Crystal & Space group & Case & Functional & avg. 1NN radial relaxation around the defect (+ outward, − inward) [Å] & Largest atomic shift in the host crystal [Å] \\
\hline
ScCu6O8 (scandium copper oxide) & Fm-3m, No. 225 & neutral vacant Cu site (Va_Cu), 30-atom supercell & r²SCAN & 0.205 & 0.205 \\
ordered Cd0.75Hg0.25Te & Pmm2, No. 25 & neutral vacant Te site (Va_Te) (next to 2 Cd and 2 Hg), 32-atom supercell & HSE06 & -0.064 & 0.943 \\
Y3AgGa12 intermetallic & P4/mmm, No. 123 & neutral antisite Ag on the Y sublattice (Ag_Y) (site 2 of 2), 32-atom supercell & r²SCAN & -0.080 & 0.483 \\
Co5Ni2Ge4 & P3m1 & neutral Co-on-Ni antisite (14-fold site), 33-atom cell & r²SCAN & -0.002 & 0.047 \\